{"compound": "X1-lanthanum oxyorthosilicate (10-1)", "system": "slab: large", "method": "the study of adsorption in HSE06 (starting from r²SCAN's structures)", "OH adsorption energy (HSE06) [eV]": 1.77}
{"compound": "V3Cr3C", "space_group": "Fd-3m", "system": "(111) surface", "method": "the study of adsorption in HSE06 (starting from r²SCAN's structures)", "OH adsorption energy (HSE06) [eV]": -2.44, "energy of chlorine adsorption with the Heyd–Scuseria–Ernzerhof (HSE06) functional [eV]": -2.85, "atomic chlorine adsorption energy minus OH adsorption energy with the HSE06 hybrid functional [eV]": -0.41}